DFT results

Formula & Space group & Method & Electron MFP at 300 K from r²SCAN [nm] \\
\hline
Ta4CoAs & I422 & phonons alone in r²SCAN, at 300 K & 6.6 \\